non-crystalline HfO2 with 6.7 surface OH per nm², reaction O-H* + Hf(NMe2)4 → O-Hf(NMe2)3* + HNMe2 (first ligand exchange), periodic surface cell, 1.19 nm² by ωB97M-V//r2SCAN+rVV10 (remark: r2SCAN+rVV10 missed its lab check on barriers; a barrierless path may exist; a lower path may exist; one patch of a glass that a learned potential made) → activation barrier relative to the adsorbed state 0.44 eV, energy of the transition state above the separated reactants -1.80 eV, Ea,rev (from adsorbed products) 1.57 eV, energetic span of the reaction path, desorption included (largest rise from any state to a later one) 1.17 eV
aqueous cleavage of the Si-O bond of SiH2(OH)-OSiH3 (a cluster model of hydrogen silsesquioxane) by water (helped by H3PO4), with 3 extra explicit water molecules and 1 M etchant, via an associative route by B3LYP-D4/C-PCM (remark: this method missed its lab check) → free energy difference at 25 °C between the two points that fix the ωB97M-V barrier (upper minus lower) 73.8 kJ/mol